Computed values

compound; space group; case; functional; result
monoclinic Ti3PbO7; P21/m; +3% strain along the [010] axis, no transverse cell relaxation; HSE06; calculated lowest direct band-gap energy E_dir 3.708 eV
tetragonal Y2ZnGeN4; I-42m; -; LDA; "hole conductivity effective mass (directional harmonic mean) 1.408 m0; VRH shear modulus G 27.51 GPa; Young's modulus (Voigt–Reuss–Hill average) 77.31 GPa; elastic stiffness c11 164.3 GPa; elastic stiffness c12 122.4 GPa"
trigonal Nb3TiCN3; P3m1; -3.6% strain along the [11-20] axis, no transverse cell relaxation; vdW-DF3-opt2; density of electronic states g(E) within roughly 0.2 eV on either side of the Fermi level 0.405 states/eV per atom
CdSiSbAs; I212121; -; PET-MAD-S 1.6 (machine-learned potential); E_f -0.1 eV per atom
rhombohedral SnBiPS6; R3; -; PBEsol; E_f -0.2 eV per atom
C4H20Cl6Ir2O6; P-1; -0.8% biaxial strain in the (001) plane; r2SCAN+D3(BJ); "elastic strain energy 0.141 meV/atom; average of the two in-plane principal stresses (tension taken as positive) -0.247 GPa"
trigonal Zn3Hg2Cd3S8; P3m1; -; r2SCAN; effective mass of electrons 0.14 m0
hexagonal ScPo; P63/mmc; -; r2SCAN; lowest zone-center optical phonon frequency (negative if imaginary) 70.81 1/cm
tetragonal GeS2; I-42d; +1% isotropic strain within the (100) plane; PBEsol+D3(BJ); "hole conductivity effective mass (directional harmonic mean) 0.496 m0; elastic strain energy 0.961 meV/atom; average of the two in-plane principal stresses (tension taken as positive) 0.702 GPa"
orthorhombic Pt3Mg5; Cmmm; -; optPBE-vdW; cell volume per atom 17 Å³/atom
Ti3Sn; Pm-3m; -0.8% biaxial strain in the (001) plane; HSE06; calculated VBM–CBM gap 0.0 eV
Pt3HgIn2; P4/mmm; -; WC; density of electronic states g(E) within roughly 0.2 eV on either side of the Fermi level 0.453 states/eV per atom